Simulation summary

Task: estimate the r2SCAN+rVV10 result for a short-circuited Mo(110)/HfO2(001)/Mo(110) capacitor with a polar Pca2_1 film (8 cation planes thick, bcc Mo strained to fit the film, abrupt single-domain model, polarization counted from cubic fluorite, with 1/2 N added for each outermost cation at its top interface, polarized toward the top interface, planes counted from the interface that the polarization points away from) (remark: not checked against measurements).
Answer: mean cation Bader charge in cation plane 7 2.65 e and mean cation Bader charge in cation plane 8 2.41 e